First-principles data

Ni3Tl2S2 (space group R-3m), (0001) surface, ending in Tl over S
functional: r2SCAN
E_vac − E_F: 4.0 eV

ScHfCoIr (space group F-43m), (100) surface, ending in ScHf over CoIr
functional: r2SCAN
E_vac − E_F: 3.8 eV

La4Au3Ge (space group Pmm2), (001) surface, ending in La over Au and Au
functional: r2SCAN
E_vac − E_F: 2.7 eV

TlCu2S2 (space group I4/mmm), (101) surface, ending in half a plane of Tl over Cu
functional: r2SCAN
E_vac − E_F: 4.5 eV

Sr2YRh4Sn3(101) surface (space group P-4m2, tetragonal), outermost layer Sr, subsurface YRh
functional: r2SCAN
E_vac − E_F: 2.6 eV

PdN2Se(010) surface (space group Cmcm, orthorhombic), outermost layer 2 N, subsurface Se
functional: r2SCAN+rVV10
E_vac − E_F: 5.2 eV

SrPt2(111) surface (space group Fd-3m, cubic), outermost layer a half layer of Pt, subsurface Sr
functional: r2SCAN
E_vac − E_F: 2.7 eV

Sc2Mg2Ag2AuZn(100) surface (space group P-4m2, tetragonal), outermost layer ScMgAgZn, subsurface ScMgAgAu
functional: r2SCAN
E_vac − E_F: 3.9 eV

Li4Nd3Ge4(001) surface (space group Immm, orthorhombic), outermost layer a half layer of Nd, subsurface NdGe2
functional: r2SCAN
E_vac − E_F: 2.6 eV

A15 Ta3Au(100) surface (space group Pm-3n, cubic), outermost layer a half layer of Ta, subsurface Ta2Au
functional: r2SCAN
E_vac − E_F: 4.2 eV

Au3SnP7(010) surface (space group P21/m, monoclinic), outermost layer a half layer of AuSnP, subsurface Au
functional: r2SCAN
E_vac − E_F: 4.7 eV

ZrRuSi(10-10) surface (space group P-62m, hexagonal), outermost layer Zr, subsurface Si
functional: r2SCAN
E_vac − E_F: 3.8 eV